Simulation summary

According to SCAN, a sheet of HfS3 has a theoretical widest gap near the Fermi level of 1.374 eV and a theoretical gap between filled and empty levels of 1.374 eV.